First-principles data

Q: What does r2SCAN give for a (100)-oriented orthorhombic Ba2PdPtIn4 surface in Amm2 (terminated by a half-occupied layer of BaPd over In)?
A: The tensile surface stress τ averaged over in-plane directions is 0.7 N/m.

Q: What does r²SCAN with HSE06 band edges give for an antimony antisite on the germanium site in tetragonal ScGeSbO6 in P4_2nm (remark: further charges may be stable)?
A: The number of unpaired electrons (q = +1) is 0.00 and the number of unpaired electrons (q = 0) is 1.

Q: What does r²SCAN with HSE06 band edges give for a thulium substitutional on silver in monoclinic ordered AgGaTe0.5S1.5 in C2 (remark: further charges may be stable)?
A: The ZPL for capture of a valence-band hole (initial charge state 0) is 1.24 eV, the relaxation energy E_rel (hole capture, initial charge 0) is 0.59 eV, the average vibrational quantum for hole capture by a center of charge 0 is 21 meV, the HR factor S, lower limit (h⁺ capture, charge state 0) is 28.0, the classical barrier height Eb for nonradiative h⁺ capture at q = 0 is 0.18 eV and the free-to-bound emission peak (radiative hole capture, initial q = 0) is 0.65 eV.

Task: estimate the HSE06 result for a (10-1)-oriented monoclinic Tl2HfSe3 surface in P2_1/m (terminated by Tl over Se, from the bulk band edges).
Answer: IP 4.5 eV

Task: estimate the r2SCAN result for a dilute Ba solute in L12 ScAl3 in Pm-3m (remark: it replaces Sc).
Answer: ΔH_sol at saturation 3.03 eV and solute-induced volume change 23.8 Å³ per solute atom

Task: estimate the r²SCAN with HSE06 band edges result for Br on S's site in Cu2S in P43212 (in the growth that favours it most).
Answer: defect formation energy with EF halfway between the VBM and CBM 1.50 eV

Q: What does r2SCAN give for the (10-1) surface of Sr3IrO6 in P21/c (ending in O over O and O)?
A: The shift of the outer O atoms toward the vacuum, relative to the slab midplane is -0.31 Å.

Q: What does HSE06 give for an oxygen vacancy in anorthite (CaAl2Si2O8) in P-1 (2i Wyckoff site with reduced coordinates (0.01, 0.07, 0.33)) (remark: further charges may be stable)?
A: The trap level Et − Ev (0/2+) is 2.89 eV and the trap depth Ec − Et (0/2+) is 3.84 eV.

Q: What does HSE06 give for a (001)-oriented orthorhombic Hf2ZrN4 surface in Cmcm (terminated by a half-occupied layer of ZrN over N, from the bulk band edges)?
A: The IP is 5.5 eV.

Task: estimate the r²SCAN with HSE06 band edges result for a magnesium substitutional on aluminum in rhombohedral ordered In1.5Al0.5O3 in R-3 (crystallographic site 3b, atomic coordinates (0, 0, 0.5)) (remark: further charges may be stable).
Answer: luminescence band width at room temperature for capture of an electron by the defect with charge 0 0.58 eV

In experiments on Ba2SiS4 (Pnma), the density is 3.93 g/cm³ (orthorhombic, X-ray density).
Task: estimate the r²SCAN+rVV10 result for Ba2SiS4 in Pnma.
Answer: energy above the convex hull 0.0 meV/atom, E_coh per atom 5.00 eV atom⁻¹ and mass per unit volume 3.94 g/cm³

Task: estimate the HSE06 result for V migration by the interstitial mechanism in Ge in Fd-3m (diamond-cubic, charge +1, unpaired electrons: 4).
Answer: ΔEm for 3D migration 0.69 eV

Q: What does r2SCAN give for a (10-1)-oriented monoclinic Ti6N5 surface in C2/m (terminated by Ti over Ti4N5)?
A: The work function Φ is 3.0 eV.

Q: What does r2SCAN give for a (100)-oriented monoclinic Ba2GaSn3 surface in Cm (terminated by Ba over Ga)?
A: The work function Φ is 1.6 eV.

Task: estimate the r²SCAN with HSE06 band edges result for a zinc vacancy in orthorhombic BaZn2O3 in Immm (at the allowed chemical potentials that minimize its formation energy).
Answer: defect formation energy with EF halfway between the VBM and CBM 0.90 eV

Q: What does r2SCAN give for a (101)-oriented tetragonal YNi2B2C surface in I4/mmm (terminated by Ni over B and, on the other side, terminated by Y over Ni)?
A: The average surface energy is 2.39 J m-2 and the mean tensile surface stress averaged over in-plane directions is 1.0 N/m.